According to r2SCAN on HSE06 geometries, the Ga–vacancy complex (Ga_Sn–V_O) in rutile stannic oxide (charge +2, spin 1/2, about Cs symmetry, nucleus: Sn with 6 O at 2.04 to 2.10 Å, 4.85 Å from the atom with the most spin, mean of 2 alike) (remark: the isotropic part lacks core polarization) has an a_iso(¹¹⁹Sn) of 20.4 MHz and an anisotropic ¹¹⁹Sn hyperfine coupling constant b (A∥ = a + 2b) of -0.48 MHz.